Calculated properties

Co4 Ni2 Rh1 (space group R3m) was studied in GGA-PBE, where its formation energy per atom equals 0.05 eV/atom.
C3 Hf2 Zr2 (space group R3m) was studied in PET-MAD-S 1.6 (machine-learned potential), where its formation energy per atom equals -0.92 eV/atom.
Within SCAN, In1 N6 Sc5 (space group C2/m) (remark: doubtful: it includes the strain energy of another functional's geometry) is found to have a formation energy per atom of -1.82 eV/atom.
A nanosheet of C1 Ge2 O2 (space group I-4m2) (1-layer-thick film) was studied in SevenNet-0+D3(BJ) (machine-learned potential), where its formation energy per atom equals -0.61 eV/atom.
Within r²SCAN+rVV10, Ge1 S2 Sn1 (space group Pmc2<sub>1</sub>) (remark: doubtful: it includes the strain energy of another functional's geometry) is found to have a formation energy per atom of -0.44 eV/atom.
Within GGA-PBE, theta-Al2O3 (space group C2/m) (remark: doubtful: it includes the strain energy of another functional's geometry) is found to have a formation energy per atom of -2.93 eV/atom. In the lab, Al2O3 (α, R-3c) shows a formation enthalpy of -1669.8 kJ/mol, or -3.4613 eV/atom (298 K).
Within LDA, AlTaO4 (space group C2/m) (remark: doubtful: it includes the strain energy of another functional's geometry) is found to have a formation energy per atom of -3.37 eV/atom.
WC-type TaN was studied in MACE-MPA-0 (machine-learned potential), where its formation energy per atom equals -1.10 eV/atom. When TaN (phase not stated) is measured, the formation enthalpy is -252 kJ/mol, or -1.31 eV/atom (298 K).
C6 Ge2 Si1 Sn3 (space group Cm) was studied in GGA-PBEsol (remark: doubtful: it includes the strain energy of another functional's geometry), where its formation energy per atom equals 0.56 eV/atom.
Within GGA-PBEsol, orthorhombic CoP is found to have a formation energy per atom of -0.72 eV/atom. When CoP (Pnma) is measured, the formation enthalpy is -34 kcal/mol (298 K).
δ-WN (space group P-6m2) was studied in LDA (remark: doubtful: it includes the strain energy of another functional's geometry), where its formation energy per atom equals -0.72 eV/atom. Experimentally, WN (P-6m2) has a formation enthalpy of -24.5 kJ/mol (δ, WC-type, 298 K).
Within r²SCAN, Cd2 Hg3 Mg1 S6 (space group Cm) is found to have a formation energy per atom of -0.66 eV/atom.
Within PET-OMAD-S (machine-learned potential), GeBi2Te4 (space group I-4m2) is found to have a formation energy per atom of -0.05 eV/atom. In experiments on GeBi2Te4 (R-3m), the formation enthalpy is -114 kJ/mol.
ScHf3ZrAlN2 (space group P3m1) was studied in GGA-PBE (remark: doubtful: it includes the strain energy of another functional's geometry), where its formation energy per atom equals -1.06 eV/atom.
Al3 Ga2 In3 P8 (space group Cm) was studied in vdW-DF, where its formation energy per atom equals -0.48 eV/atom.
Within rev-vdW-DF2, SrCaBr2Cl2 (space group R3m) is found to have a formation energy per atom of -2.49 eV/atom.
Within GGA-PBE, Ba2 Cs1 (space group P6<sub>3</sub>/mmc) (remark: doubtful: it includes the strain energy of another functional's geometry) is found to have a formation energy per atom of 0.21 eV/atom.
zircon-type ZrSiO<sub>4</sub> was studied in GGA-PBE (remark: doubtful: it includes the strain energy of another functional's geometry), where its formation energy per atom equals -3.09 eV/atom. As measured, it has a formation enthalpy of -2033.4 kJ/mol, or -3.5125 eV/atom (zircon, 298 K).
Ge5 Nb1 Si1 W2 (space group Cm) was studied in LDA (remark: doubtful: it includes the strain energy of another functional's geometry), where its formation energy per atom equals -0.19 eV/atom.
1T-RhTe2 (space group P-3m1) was studied in PET-OMAD-S (machine-learned potential), where its formation energy per atom equals -0.37 eV/atom.
As1 Co2 S2 Sb1 (space group P2<sub>1</sub>) was studied in PW91 (remark: doubtful: it includes the strain energy of another functional's geometry), where its formation energy per atom equals -0.40 eV/atom.
Pd4AuAgSn4 (space group Pm) was studied in revTPSS, where its formation energy per atom equals -0.45 eV/atom.
Pd1 S1 Se1 (space group Pca2<sub>1</sub>) was studied in GGA-PBEsol, where its formation energy per atom equals -0.30 eV/atom.
Al1 Ga1 In2 O6 (space group Cm) was studied in GGA-PBEsol, where its formation energy per atom equals -1.99 eV/atom.